formula; symmetry; theory; result
Ga5NiLu3; #189; r2SCAN; "G-modulus 72.4 GPa; E 175 GPa; ν 0.21; crystal density 9.59 g/cm3; hydrostatic bulk modulus 98.8 GPa; universal elastic anisotropy index 0.26"
Al4Pd3Ir; #146; r2SCAN; resistivity–mean free path product along the worst axis 17.4 ×10⁻¹⁶ Ω m²